First-principles data

- In<sub>6</sub>NP<sub>2</sub>As<sub>3</sub> in P3m1, no. 156, (0001) biaxial strain, ε = +2%: r²SCAN+D3(BJ)-ATM volume per atom 25.7 Å3/atom
- Rh<sub>3</sub>Si in P4/mmm, no. 123: DFT-r2SCAN (remark: doubtful) formation energy -0.42 eV atom⁻¹
- Li<sub>8</sub>SF<sub>6</sub> in R-3, no. 148: DFT-PBEsol C33 65.95 GPa, C44 20.06 GPa, ν (Hill average) 0.294, polycrystalline longitudinal sound velocity 5.996 km/s, transverse sound velocity v<sub>t</sub> of the polycrystalline aggregate 3.240 km/s, θ<sub>D</sub> from the mean sound velocity 490.9 K
- Sn<sub>5</sub>SSe<sub>3</sub>Te in R3m, no. 160: DFT-r2SCAN (remark: without LO-TO splitting) ω<sub>max</sub>(Γ) 205 cm-1
- Al<sub>2</sub>GaInP<sub>4</sub> in P-42m, no. 111: DFT-r2SCAN wavenumber of the lowest-lying optical phonon at the Brillouin zone centre (negative if imaginary) 85.77 cm-1, average high-frequency dielectric constant 8.368, directionally averaged lattice thermal conductivity κ<sub>L</sub> at 300 K 34.73 W/m·K, κ<sub>lat</sub> ⊥ c at 300 K 37.41 W/m·K, lattice thermal conductivity parallel to c (300 K) 29.37 W/m·K, orientation-averaged phonon thermal conductivity at 300 K for isotopically pure material 35.13 W/m·K
- Si<sub>5</sub>C<sub>4</sub>Ge in I-4, no. 82: optB88-vdW (remark: doubtful: it includes the strain energy of another functional's geometry) formation energy 0.02 eV atom⁻¹
- zinc-blende GaN in F-43m, -1.5% uniaxial strain along [111]: DD-PBE0 calculated smallest direct gap 3.010 eV; vs measured: unstrained GaN (cubic, F-43m): band gap = 3.3 eV
- stannite-type copper manganese tin selenide, under biaxial strain of +2% in the (001) plane, other dimensions fixed: DFT-r2SCAN (remark: without LO-TO splitting) ω<sub>max</sub>(Γ) 211 cm-1
- rock-salt indium monophosphide in Fm-3m, no. 225: DFT-PBEsol N(E) within ~0.2 eV of E<sub>F</sub> 0.531 states/eV per atom, average Fermi velocity 7.497 10⁵ m/s, ħω_p (directional average) 6.758 eV, bulk resistivity × MFP, directional mean 9.466 10⁻¹⁶ Ω m²
- Sr<sub>3</sub>BaNa<sub>4</sub>As<sub>4</sub> in P-43m, no. 215: DFT-r2SCAN mass density 3.420 g cm⁻³, mean nearest-neighbour distance 3.127 angstrom, a 7.271 angstrom, mean interatomic distance between strontium and its 4 nearest neighbouring atoms 3.127 angstrom, mean interatomic distance between barium and its 4 nearest neighbouring atoms 3.216 angstrom
- γ-indium(II) selenide in R3m, no. 160, (0001) biaxial strain, ε = -1.2%: DFT (LDA) ΔE vs. the undeformed cell 2.096 meV atom⁻¹, avg. in-plane stress (+ = tension) -1.017 GPa
- Co<sub>4</sub>NbTa<sub>3</sub>Ge<sub>4</sub> in P-43m, no. 215: DFT-PBEsol calculated energy gap 1.21 eV